Calculated properties

According to transition-state theory on r2SCAN+rVV10 (no better than guessing on published processes), the initial uptake of RuO4 after the inhibitor thiophene (100 Pa; a full layer wherever it stays) on bare TiN(100) versus amorphous SiO₂ with 4.1 OH per nm² (precursor at 10 Pa) (remark: this method missed its lab check on sticking probabilities; first steps on ideal surfaces, not a film's selectivity; one patch of a glass that a learned potential made; the limits are for a further step that takes 1 s or no time; the slab has a lower form; this approach missed its lab check on selectivity) has a lower limit of log10 of the uptake rate on TiN(100) over that on SiO2 (150 °C) of 11.3, a lower limit of log10 of the uptake rate on TiN(100) over that on SiO2 (250 °C) of 10.0, a lower limit of log10 of the uptake rate on TiN(100) over that on SiO2 (350 °C) of 9.1, a upper limit of log10 of the uptake rate on TiN(100) over that on SiO2 (150 °C) of 23.4, a upper limit of log10 of the uptake rate on TiN(100) over that on SiO2 (250 °C) of 22.0 and a upper limit of log10 of the uptake rate on TiN(100) over that on SiO2 (350 °C) of 21.1.